TiNbRu2 [Fm-3m], (110) surface, 6.6 Å film | r2SCAN | mean nearest-neighbour distance 2.634 Å | film thickness t from the outermost nuclear positions 4.524 Å | shortest interatomic distance 2.562 Å
rhombohedral Hf₂ZrCN [R3m], (112̄0) surface plane, 9.7 Å film | r2SCAN | mean nearest-neighbour distance 2.152 Å | film thickness t from the outermost nuclear positions 8.097 Å | shortest interatomic distance 2.013 Å
tetragonal Sr₂SeS [P4/mmm], (110) surface plane, 12.4 Å film | r2SCAN | mean nearest-neighbour distance 3.029 Å | film thickness t from the outermost nuclear positions 9.455 Å | shortest interatomic distance 2.960 Å
ullmannite (nickel antimony sulfide), (001) surface plane, 6.0 Å film | PBE | mean nearest-neighbour distance 2.354 Å | film thickness t from the outermost nuclear positions 4.484 Å | shortest interatomic distance 2.231 Å
monoclinic Cu₅Al [C2/m], (100) surface plane, 19.0 Å film | PBE | mean nearest-neighbour distance 2.564 Å | film thickness t from the outermost nuclear positions 16.86 Å | shortest interatomic distance 2.554 Å
InGaAlAs₃, (010)-cut slab, about 10 Å thick ({100} on the underlying tetragonal axes), with P for the outermost As | PBE | mean nearest-neighbour distance 2.464 Å | thickness between the outermost atoms 8.692 Å | distance from a substituted site to the nearest host atom in the film 2.375 Å
Y₄ClF₃, two-dimensional crystal | PBE | mean nearest-neighbour distance 2.370 Å | thickness between the outermost atoms 6.471 Å | lattice parameter along the a axis 7.240 Å | unit cell dimension b 12.61 Å | Cl–neighbour distance averaged over the 3 closest atoms 2.850 Å | F–neighbour distance averaged over the 3 closest atoms 2.358 Å
trigonal VSe₂ (vanadium diselenide) [P3̄m1], two-dimensional crystal, 4 layers | PBE+D3(BJ) (remark: not the ground state) | mean nearest-neighbour distance 2.468 Å | thickness between the outermost atoms 21.15 Å | average layer-to-layer distance 5.992 Å
ScIn₂Al₃S₃Te₆, two-dimensional crystal | PBE | mean nearest-neighbour distance 2.705 Å | thickness between the outermost atoms 6.767 Å | lattice parameter along the a axis 6.742 Å | In–neighbour distance averaged over the 6 closest atoms 2.987 Å | Sc–neighbour distance averaged over the 6 closest atoms 2.900 Å
orthorhombic KHg₂ [Imma], (110) surface plane, 10.8 Å film | r2SCAN (remark: doubtful) | mean nearest-neighbour distance 3.213 Å | shortest interatomic distance 3.038 Å
cubic VCo₂Al [Fm3̄m], (110) surface plane, 6.0 Å film | PBEsol | mean nearest-neighbour distance 2.385 Å | film thickness t from the outermost nuclear positions 4.352 Å | shortest interatomic distance 2.338 Å
orthorhombic PtNiGe₂ [Pmc2₁], (010) surface plane, 18.2 Å film | PBE | mean nearest-neighbour distance 2.420 Å | film thickness t from the outermost nuclear positions 16.73 Å | shortest interatomic distance 2.394 Å
trigonal PbCdSSe [P3m1], (112̄0) surface plane, 8.1 Å film | r2SCAN | mean nearest-neighbour distance 2.631 Å | film thickness t from the outermost nuclear positions 7.007 Å | shortest interatomic distance 2.530 Å
MoW₃S₈, two-dimensional crystal | PBEsol | mean nearest-neighbour distance 2.397 Å | thickness between the outermost atoms 3.132 Å | lattice parameter along the a axis 6.290 Å | Mo–neighbour distance averaged over the 6 closest atoms 2.397 Å | W–neighbour distance averaged over the 6 closest atoms 2.398 Å
rhombohedral LN [R3c], (112̄0) surface plane, 7.6 Å film | LDA | mean nearest-neighbour distance 1.872 Å | film thickness t from the outermost nuclear positions 7.721 Å | shortest interatomic distance 1.757 Å
trigonal Ga₂SeS [P3̄m1], two-dimensional crystal, 4 layers | PBE+D3(BJ) | mean nearest-neighbour distance 2.409 Å | thickness between the outermost atoms 28.30 Å | average layer-to-layer distance 7.888 Å
rhombohedral TiNbC₂ [R3̄m], (101̄0) surface plane, 5.4 Å film | PBE | mean nearest-neighbour distance 2.019 Å | film thickness t from the outermost nuclear positions 4.192 Å | shortest interatomic distance 1.995 Å
orthorhombic KO₄Cl [Pnma], (001) surface plane, 7.4 Å film | PBE | mean nearest-neighbour distance 1.698 Å | film thickness t from the outermost nuclear positions 6.610 Å | shortest interatomic distance 1.444 Å
monoclinic Mo₃Ag₂ [C2/m], (100) surface plane, 6.8 Å film | r2SCAN | mean nearest-neighbour distance 2.546 Å | film thickness t from the outermost nuclear positions 4.990 Å | shortest interatomic distance 2.495 Å
hexagonal CoZn [P6₃/mmc], (101̄0) surface plane, 6.8 Å film | PBE | mean nearest-neighbour distance 2.453 Å | film thickness t from the outermost nuclear positions 5.084 Å | shortest interatomic distance 2.346 Å
PtSeTe [P-3m1], (11-20) surface, 5.9 Å film | PBE | mean nearest-neighbour distance 2.567 Å | film thickness t from the outermost nuclear positions 3.843 Å | shortest interatomic distance 2.444 Å
hexagonal TaPbS₂ [P6₃/mmc], (112̄0) surface plane, 6.8 Å film | PBE | mean nearest-neighbour distance 2.531 Å | film thickness t from the outermost nuclear positions 5.078 Å | shortest interatomic distance 2.345 Å
orthorhombic NbMoS₄ [Pmma], two-dimensional crystal, 1 layer | PBE+D3(BJ) | mean nearest-neighbour distance 2.421 Å | thickness between the outermost atoms 3.135 Å | lattice parameter along the a axis 3.245 Å | unit cell dimension b 5.625 Å
TaSiC2 [P63mc], (10-10) surface, 8.3 Å film | PBEsol | mean nearest-neighbour distance 1.923 Å | film thickness t from the outermost nuclear positions 7.028 Å | shortest interatomic distance 1.840 Å